Calculated properties

* CdInAlO$_4$ in R3m, no. 160: WC calculated bandgap energy 0.81 eV
* AlCu in P-6m2: LDA calculated bandgap energy 0.00 eV [measured: AlCu (C2/m): band gap 0 eV (metallic, no gap)]